Computed values

With r²SCAN, we obtain for a F dopant on a C site neighboring a C-on-Si antisite in 4H-SiC (4H polytype, charge +2, Cs symmetry, local vibrational mode: the highest of 3, mostly of atoms other than the defect's C and F, in a phonon gap) a max. E_kin(atom)/E_kin(mode) among the 3 C atoms at 1.57 Å from the defect C of 0.34, a proportion of the vibrational mode's kinetic energy localised on the carbon of the defect of 0.07, a squared amplitude of the normalized mass-weighted eigenvector on a nearby C atom (larger value of 2 such atoms) of 0.07, a mode kinetic energy fraction on the smaller contributor of 2 nearby C atoms of 0.05, a 2nd largest fractional contribution to the kinetic energy of the mode among the 3 carbon atoms 1.57 Å from the defect's carbon atom of 0.03 and a mode kinetic energy fraction on the 3rd largest contributor of the 3 C neighbours 1.57 Å from the defect's C of 0.02.
Calculations on Sn on Si's site next to interstitial Ni in diamond cubic Si (Fd-3m) (charge +1, spin 1/2, about Cs symmetry, nucleus: Sn with 4 Si at 2.51 to 2.66 Å and 1 Ni at 2.52 Å, part of the defect, 2.52 Å from the atom with the most spin) with r²SCAN on HSE06 geometries (remark: sensitive to the k-mesh) yield a net spin within the atom's Voronoi cell of 0.077 electrons.
Calculations on an I atom (bonded to Si, and to Ni of the surface) of intact adsorbed SiI4 on clean NiSi(010) (Pnma setting, b the shortest axis) (coverage 0.89 per nm²) with PBEsol ΔSCF on r²SCAN+rVV10 geometries (remark: its lab check passed, but had no case like this; the thin slab distorts; the surface is metastable, as it has a lower form; partly dissociated, with a bond stretched by over 18%; at best metastable, as a reacted form is lower) yield an I 3d5/2 binding energy (referenced to the Fermi level, calibrated to one measured line) of 619.65 eV.
With HSE, we obtain for N on O's site next to Sr on Hf's site in monoclinic HfO2 (P21/c) (charge +2, spin 1/2, on the O site with 3 Hf at a mean 2.08 Å, about C1 symmetry, nucleus: Hf with 7 O at 2.02 to 2.24 Å and 1 N at 2.56 Å, 2.56 Å from the atom with the most spin) a net spin within the atom's Voronoi cell of 0.001 electrons.
With HSE06 on r²SCAN+rVV10 geometries, we obtain for a perovskite-type SrTiO₃/SrHfO₃ superlattice with (001) interfaces (1 and 3 cation planes in turn, stress-free, space group Pc) (remark: not checked against measurements) a calculated Eg of 4.46 eV.
With rev-vdW-DF2, we obtain for Si(CH₃)₃(OC(CH₃)(CHC(CH₃)(O)))* → Si(CH₃)₂(OC(CH₃)(CHC(CH₃)(O)))* + CH₃* on the Ni(111) surface a TS Si···C distance (bond cleavage) of 2.05 Å, a magnitude of the TS imaginary frequency with the slab atoms held fixed of 141 1/cm, a net Bader charge of the adsorbate at the transition state of -0.58 e and a ZPVE correction to the forward barrier height of -0.05 eV.
With r²SCAN+rVV10, we obtain for the etch step *TaOF + *F → TaOF2(g) (the Ta is an adatom, and takes F from the terrace) on Ta(110) with a terrace F density of 0.8 per nm² (1.23 nm² cell) (remark: the open-shell product is less sure) a zero-point correction to the reaction energy to the separated products of -0.03 eV.
With RPBE//rev-vdW-DF2, we obtain for SiH₂Cl/Si-terminated NbSi₂(10-12) with an Cl precoverage of 9.1 nm⁻² (1.53 nm² cell) (remark: the same calculation in rev-vdW-DF2 missed its lab check on clean surfaces; the surface itself rearranges; the layer rearranges into a higher form than its reference, and a lower one may exist; an adsorbed state may be short-lived; the layer has a lower arrangement that the search missed; the search may have missed a lower arrangement of the layer; may include a further rebuilding of the surface) a reaction energy to form it from the gases SiH₄, HCl and H₂ of 0.32 eV and a change in adsorption energy relative to the clean surface (positive = weaker binding) of 1.35 eV.
With r²SCAN, we obtain for Ni at the coincidence interface of Cu(111) with O-terminated α-quartz SiO2(0001) (substituting on the most open Cu site, one solute atom per 0.66 nm², matched at 4:1 surface cells, rotated by 0°, SiO2 strained by 2.8% and 2.8%) (remark: not checked against measurements; an idealized interface, with no sites tried inside the SiO2) a solute segregation energy, referenced to a substitutional site in bulk Cu (negative values favour segregation) of 0.09 eV.
With r²SCAN, we obtain for an O vacancy near the interface of SiO₂ on the polar faces of Al₀.₂₅Ga₀.₇₅N (1.1 Å into the amorphous SiO2 from interface 2, the N face, (000-1), of Al0.25Ga0.75N against SiO2, total charge +1, reaction: Si-H-Si → Si-Si + H on a nearby anion) (remark: one path at one site in one model; only H's modes are counted; not checked against measurements) a ZPE correction to Ea,fwd with ordinary hydrogen (protium) of -0.082 eV, a ZPE correction to the forward barrier (D) of -0.058 eV, a ZPVE correction to the reverse reaction barrier with H of -0.155 eV, a ZPE(transition state) − ZPE(final state) for deuterium of -0.109 eV, a ΔE_ZPE (reaction, H) of 0.073 eV and a reaction ZPE change, products minus reactants, with D of 0.051 eV.
With r²SCAN, we obtain for Al-site Fe at an a+c mixed threading dislocation (TMD) in AlN (aluminum nitride) (P6₃mc, No. 186) (Burgers vector 1/3⟨11-23⟩, line along [0001], glide plane (1-100), lowest core structure found, one defect per 10.0 Å of line) a Fe nearest-neighbour distance at the dislocation core (q = -1) of 1.88 Å, a Löwdin Q(Fe), core site, charge state -1 of 1.20 e, a Hirshfeld moment on the Fe atom at the dislocation core (q = -1) of 3.26 Bohr magnetons, a distance of the lowest-energy site from the dislocation core centre, charge state -1 of 4.4 Å and a percentage excess in Voronoi volume, in the pristine core, at its preferred site in charge state -1 of 6.3 %.
Calculations on a single Cu adatom on Au-substituted Mo(110) (Au in 1/4 of the top layer) with transition-state theory on RPBE (remark: not checked against measurements; the added element's arrangement is assumed; the prefactor is assumed, and may be tenfold off) yield an adatom hop rate per path along the easy diffusion direction at 25 °C of 18000 s⁻¹, an adatom hop rate per path along the easy diffusion direction at 100 °C of 1.2e+06 s⁻¹, an adatom hop rate per path along the easy diffusion direction at 250 °C of 1.5e+08 s⁻¹ and an adatom hop rate per path along the easy diffusion direction at 400 °C of 2.3e+09 s⁻¹.
With r²SCAN, we obtain for an O atom (bonded to 3 Ga and 1 Zn; to 2 Ga and 1 Zn without the defect; 3.02 Å from the defect) at an O vacancy with one H 2.6 Å away (charge -1; as H on metal; the missing O was bonded to 3 Ga; the metals nearest to the vacant site are Ga at 1.4 Å, Ga at 1.6 Å, Ga at 2.2 Å, Ga at 3.4 Å and Zn at 3.4 Å) in a-Ga-Zn-O (cation ratio Ga:Zn = 2:1) (remark: not checked against measurements; a learned potential made the glass; metals trap two of the electrons; without the cell's charged background, about 0.2 eV higher per unit of positive charge; with the core hole its sign may differ) an O 1s BE shift (initial state only) vs. mean O BE of the defect-free film of 1.16 eV and an initial-state O 1s core-level shift (CLS) from the same atom's binding energy in the pristine structure of 0.28 eV.
With r²SCAN, we obtain for W-site P at the commensurate tetragonal WSi₂(110)/TiN(111) heterointerface, N-terminated on the TiN side (most stable site, one solute atom per 0.71 nm², matched at 4:9 surface cells, rotated by 0.2°, TiN strained by 1.2% and 0.4%) (remark: an idealized interface, with no sites tried inside the TiN) a minimum P-Si distance from the solute of 2.16 Å, a minimum P-N distance from the solute of 2.47 Å, a minimum P-W distance from the solute of 2.54 Å, a Bader charge of solute P of -1.26 e and a volume of the Voronoi polyhedron around the P solute of 15.6 Å3.
Calculations on surface-mediated loss of the CH₃C(CH₃)O ligand, Ti(CH₃C(CH₃)O)* → Ti* + CH₃C(CH₃)O*, on Si/Ti-terminated Ti₅Si₃(0001) with r²SCAN+rVV10//rev-vdW-DF2 (remark: the same calculation in rev-vdW-DF2 missed its lab check; run without spin, with rev-vdW-DF2's change with spin added) yield an intrinsic activation energy of the surface step, from the adsorbed reactant of 0.59 eV.
Calculations on a free-standing ZrO₂ slab (parent phase: polar orthorhombic Pca21, orientation: (011), cation layers: 6) (polar axis c, with 3 H2O taken up on each face and 1 × (H⁺ taken off on the positive face and H⁺ added on the negative face) per 38 Å² cell) with r²SCAN+rVV10 (remark: not checked against measurements) yield a mean bond length ⟨d⟩ between OH and its 3 cation neighbours on the face with positive bound charge of 2.28 Å and an average QTAIM charge of OH with 3 cation neighbors at the surface with positive polarization charge of -0.70 e.
With optB88-vdW//rev-vdW-DF2, we obtain for EtCp/CoSi₂(110) (Co/Si-terminated) (1.21 nm² cell) (remark: not checked against measurements) an integral formation energy per adsorbate at 0.8 nm⁻², CH₄(g)/H₂(g) references of 6.07 eV, an integral formation energy per adsorbate at 1.6 nm⁻², CH₄(g)/H₂(g) references of 6.11 eV, an integral formation energy per adsorbate at 2.5 nm⁻², CH₄(g)/H₂(g) references of 6.10 eV, an integral formation energy per adsorbate at 3.3 nm⁻², CH₄(g)/H₂(g) references of 6.41 eV and an integral formation energy per adsorbate at 4.9 nm⁻², CH₄(g)/H₂(g) references of 6.70 eV.
Calculations on a P dopant on a Se site in zinc blende ZnSe (F-43m, No. 216) (net spin 1 μB at charge 0 and 0 μB at charge -1) with DD-r²SCAN + one-dimensional multiphonon theory with HSE06 coupling (remark: from an extrapolated curve; near or past the s-wave limit, so it only shows fast capture; such values missed their lab check badly, and real capture can be far faster) yield a σp (direct multiphonon, 300 K, q = -1) of 6.6e-14 cm².
With transition-state theory on PBEsol, we obtain for a lone Mo adatom at a square-microfaceted A step on Zn(0001) (remark: the same calculation in r2SCAN+rVV10 missed its lab check on barriers; the adatom is metastable, as it's lower once it enters or rearranges the surface; the adatom is partly embedded, or the surface buckles under it; probably depends on the cell's size; functionals disagree on its spin; the prefactor is assumed, and may be tenfold off) a step-edge diffusion hop rate per path along the lower side of the step at 25 °C of 0.00074 s⁻¹, a step-edge diffusion hop rate per path along the lower side of the step at 100 °C of 1.5 s⁻¹, a step-edge diffusion hop rate per path along the lower side of the step at 250 °C of 9200 s⁻¹ and a step-edge diffusion hop rate per path along the lower side of the step at 400 °C of 1.2e+06 s⁻¹.
Calculations on the oxidation of the Si–H bond in the silicon cluster model SiH(SiH₃)₂–H by aqueous H₂O₂ (6 further explicit waters, etchant at 1 mol/L, multistep oxidation) with PBE0-D3(BJ)/SMD//B3LYP-D4 (remark: this method missed its lab check) yield a Gibbs free energy of the reactant complex relative to the separated reactants at 25 °C of 28.9 kJ mol⁻¹, a G(TS1) − G(separated reactants) for Si–O formation at 25 °C of 104.0 kJ mol⁻¹, a relative Gibbs energy of the intermediate adduct (25 °C, separated reactants taken as zero) of 91.3 kJ mol⁻¹, a ΔG(TS2) vs. separated reactants (O–H formation, Si–H and O–O scission, H transfer, 25 °C) of 132.2 kJ mol⁻¹ and a ΔG of the product complex vs. separated reactants (25 °C) of -378.1 kJ mol⁻¹.
With TASK on r²SCAN+rVV10 geometries, we obtain for HfS₂ (P-3m1) with 2.08% V substitution for Hf (3.1×10²⁰ cm⁻³) (bulk layered crystal, periodic array of neutral dopants, at the undoped r2SCAN+rVV10 lattice, no spin-orbit coupling) (remark: not checked against measurements) a calculated mean energy of the minority-spin V d level in the gap (above the valence band edge) of 1.75 eV, a calculated bottom of the minority-spin V d level in the gap (above the valence band edge) of 1.70 eV, a calculated top of the minority-spin V d level in the gap (above the valence band edge) of 1.79 eV, a filling of the minority-spin V d level in the gap of 0.0 % and a share on V of the minority-spin V d level in the gap of 78 %.
Calculations on K interstitial in a-Cu₅₀Zr₅₀ (relaxed from the largest voids, mean over sites) with r²SCAN (remark: this method missed its lab check; a learned potential made the glass; single hops understate the barrier to diffusion) yield a minimum migration energy for one hop of 0.94 eV.
Calculations on V_O + N near the Al₂O₃/In₀.₅Ga₀.₅As(110) interface (0.3 Å into the amorphous Al2O3 from interface 1, the upper (110) face of In0.5Ga0.5As against Al2O3) with r²SCAN (remark: one site in one model; one charge is only metastable; includes a wider rearrangement of the stack; the same calculation in HSE06 missed its lab check) yield a thermodynamic charge transition level ε(+2/+1) referenced to the In₀.₅Ga₀.₅As valence band maximum of -1.35 eV and a thermodynamic charge transition level ε(+1/0) referenced to the In₀.₅Ga₀.₅As valence band maximum of -0.36 eV.
Calculations on a Ga vacancy near the interface of pseudomorphic Al0.5Ga0.5N on GaN(0001) (4.1 Å into the Al0.5Ga0.5N from interface 1, the Ga face, (0001), of GaN against Al0.5Ga0.5N, at a site bonded to 4 N) with HSE (remark: one site in one model; this method missed its lab check) yield a vertical transition level relative to the valence band maximum of GaN, q = -1 → -2 of 2.41 eV, a reorganisation energy released in charge state -2 after vertical charge transition from -1 of 0.62 eV, a vertical transition level relative to the valence band maximum of GaN, q = -2 → -1 of 1.21 eV, a reorganisation energy released in charge state -1 after vertical charge transition from -2 of 0.58 eV and a ΔQ (-1/-2) of 1.5 amu^½ Å.
With r²SCAN-D4//ωB97X-D3(BJ), we obtain for the bimolecular gas-phase exchange TaH₂Br₃ + SiH₄ → TaH₃Br₂ + SiH₃Br (remark: not checked against measurements) an enthalpy of reaction at 298 K of 80.3 kJ mol⁻¹.
With rev-vdW-DF2, we obtain for CH₂C(CH)CH₂ adsorbed on the Al/Cu-terminated (001) surface of η2-CuAl, indexed with b < c < a (remark: this method missed its lab check) a formation energy with CH₄(g) and H₂(g) as reference states of 3.41 eV.
With HSE06 on r²SCAN+rVV10 geometries, we obtain for a free-standing Hf₀.₅Zr₀.₅O₂ slab (parent phase: polar orthorhombic Pca21, orientation: (011), cation layers: 8) (polar axis c, Hf and Zr in alternate planes, with 1 × (3 O replaced by 2 N) on each face per 37 Å² cell) (remark: not checked against measurements; the bare film is only metastable) an ionization potential change ΔI compared with the bare slab (bulk valence band top to vacuum level, both faces averaged) of 0.46 eV.
With r²SCAN, we obtain for an additional H atom in a-Ta₅₀C₂₅N₂₅ (in one cell, at the highest saddle of the easiest endless path, with nearby atoms Ta 1.76, Ta 1.80, Ta 1.81, N 1.97 Å away) (remark: a learned potential made the glass) an imaginary wavenumber of H with the host held fixed, lowest of its three modes of 276 1/cm, a second-highest of the three vibrational frequencies of H in the frozen host of 1812 1/cm and a hydrogen vibrational wavenumber in the fixed host (highest of three modes) of 2020 1/cm.
With rev-vdW-DF2, we obtain for an adlayer of CN on Rh(100) (1.16 nm² cell) an electron work function at a surface coverage of 0.9 nm⁻² of 5.54 eV, a Δq_Bader per adsorbate (mean, negative for electron gain) at 0.9 nm⁻² of -0.66 e, an electron work function at a surface coverage of 3.4 nm⁻² of 6.05 eV, a Δq_Bader per adsorbate (mean, negative for electron gain) at 3.4 nm⁻² of -0.64 e, an electron work function at a surface coverage of 5.2 nm⁻² of 6.27 eV and a Δq_Bader per adsorbate (mean, negative for electron gain) at 5.2 nm⁻² of -0.60 e.
Calculations on the reaction Al(EtCp)I* → AlI* + (EtCp)* on Al-terminated NiAl(100) with rev-vdW-DF2 (remark: this method missed its lab check; an adsorbate's ring lies on the surface, and has nearly left its metal; the barrier may be far too high, as the path may not begin at the reactant's lowest pose) yield an intrinsic activation energy of the surface step, from the adsorbed reactant of 0.56 eV.
With RPBE//r²SCAN+rVV10, we obtain for initially bare anatase TiO2(001), after adsorbing 1.6 HF per nm² (1.28 nm² cell) (remark: a rebuilt layer, which a real surface needn't reach; the starting surface has a lower form) a change in vacuum level on surface modification, aligned to the potential in the slab interior of 0.79 eV.
Calculations on the gas-phase oxidative addition Ru(acac)2(CO) + N2H4 → Ru(acac)2(NH2)2(CO) (acac: acetylacetonate) with ωB97M-V//ωB97X-D3(BJ) (remark: spin-contaminated) yield an Eckart tunnelling factor κ at 100 °C for the highest TS of 1.3, an Eckart tunnelling factor κ at 200 °C for the highest TS of 1.2, an Eckart tunnelling factor κ at 300 °C for the highest TS of 1.1 and an Eckart tunnelling factor κ at 400 °C for the highest TS of 1.1.